Computed values

Within r2SCAN+rVV10, Sr4Cd4SbAs3F4 (space group P4mm) is found to have a volume of 21.4 Å³/atom.